{"compound": "amorphous InGaZnO4", "system": "Ga atom (bonded to 4 O; 3.75 Å from the defect) at an O vacancy holding one H (charge -1; as H on metal; the missing O was bonded to 2 Ga and 1 Zn; nearest metals Ga at 1.6 Å, Zn at 1.6 Å, Ga at 1.9 Å, Zn at 3.6 Å and Ga at 3.8 Å)", "method": "r2SCAN", "remark": "not checked against measurements; a learned potential made the glass; metals trap two of the electrons, and in HSE06 such forms are almost never as stable as charge +1; includes a lasting rearrangement of the glass; without the cell's charged background, about 0.2 eV higher per unit of positive charge; with the core hole its sign may differ", "initial-state Ga 1s binding energy relative to the average for gallium in the defect-free film [eV]": 0.07, "change in the atom's initial-state Ga 1s binding energy on introducing the defect [eV]": -0.12}